With Boltzmann equation in r2SCAN, we obtain for the zirconium vanadium oxide ZrVO4 (P2/c) (remark: without scattering by spins) a lattice thermal conductivity anisotropy κ_max/κ_min at 300 K (r2SCAN) of 1.71, a lattice thermal conductivity along the least conductive direction at 300 K (r2SCAN) of 6.31 W m-1 K-1 and an average lattice thermal conductivity at 300 K from the Boltzmann transport equation with r2SCAN of 8.77 W m-1 K-1.
With Boltzmann equation in r2SCAN, we obtain for the copper indium gallium telluride Cu3In2GaTe6 (C2) a lattice thermal conductivity anisotropy κ_max/κ_min at 300 K (r2SCAN) of 1.08, a lattice thermal conductivity along the least conductive direction at 300 K (r2SCAN) of 6.39 W m-1 K-1, an average frequency-normalised phonon broadening at 300 K at the r2SCAN level of 1.3 % and an average lattice thermal conductivity at 300 K from the Boltzmann transport equation with r2SCAN of 6.57 W m-1 K-1.
Calculations on the magnesium cadmium selenide Mg2CdSe3 (Cc) with Boltzmann equation in r2SCAN yield a lattice thermal conductivity anisotropy κ_max/κ_min at 300 K (r2SCAN) of 1.15, a lattice thermal conductivity along the least conductive direction at 300 K (r2SCAN) of 5.53 W m-1 K-1, an average frequency-normalised phonon broadening at 300 K at the r2SCAN level of 0.9 % and an average lattice thermal conductivity at 300 K from the Boltzmann transport equation with r2SCAN of 5.86 W m-1 K-1.
With Boltzmann equation in r2SCAN, we obtain for the radium germanide Ra2Ge (Pnma) (remark: without scattering by electrons; metallic, and in good metals electrons carry most of the heat; the lattice part leaves out scattering by electrons, so may be too high) a lattice thermal conductivity anisotropy κ_max/κ_min at 300 K (r2SCAN) of 1.06, a lattice thermal conductivity along the least conductive direction at 300 K (r2SCAN) of 0.62 W m-1 K-1 and an average lattice thermal conductivity at 300 K from the Boltzmann transport equation with r2SCAN of 0.64 W m-1 K-1.
Calculations on the sodium iridium oxide Na4IrO4 (I4/m) with Boltzmann equation in r2SCAN (remark: without scattering by spins) yield a lattice thermal conductivity anisotropy κ_max/κ_min at 300 K (r2SCAN) of 1.16, a lattice thermal conductivity along the least conductive direction at 300 K (r2SCAN) of 4.16 W m-1 K-1 and an average lattice thermal conductivity at 300 K from the Boltzmann transport equation with r2SCAN of 4.60 W m-1 K-1.
With Boltzmann equation in r2SCAN, we obtain for the calcium ytterbium oxide Ca2YbO3 (P-3m1) (remark: without scattering by electrons) a lattice thermal conductivity anisotropy κ_max/κ_min at 300 K (r2SCAN) of 2.35, a lattice thermal conductivity along the least conductive direction at 300 K (r2SCAN) of 5.06 W m-1 K-1 and an average lattice thermal conductivity at 300 K from the Boltzmann transport equation with r2SCAN of 9.60 W m-1 K-1.